DFT results

According to HSE06 on r²SCAN geometries, a Zn atom (bonded to 5 O at 1.97 to 2.20 Å) (the higher in coupling of 2 such) in amorphous InGaZnO4 (non-defective cell, melt-quench realization 7) (remark: such values missed their lab check; a learned potential made the glass) has a ⁶⁷Zn quadrupole coupling constant (C_Q) of 24.8 MHz.